First-principles data

Within DFT (PBE), Nb2TaN3 (P-6m2) (at a pressure of 4 GPa) is found to have a mean density of states in a window of roughly ±0.2 eV centred on E_F of 0.094 states/eV per atom.
Within DFT (PBEsol), PbSrHfNbO6 (F-43m) is found to have a mean density of states in a window of roughly ±0.2 eV centred on E_F of 0.335 states/eV per atom.
TaNbCN (R3m) was studied in DFT (PBE), where its mean density of states in a window of roughly ±0.2 eV centred on E_F equals 0.283 states/eV per atom and its mean Fermi speed equals 7.966 10⁵ m/s.
TiTaN2 (P-6m2) (at a pressure of 4 GPa) was studied in DFT-LDA, where its mean density of states in a window of roughly ±0.2 eV centred on E_F equals 0.422 states/eV per atom and its mean Fermi speed equals 3.987 10⁵ m/s.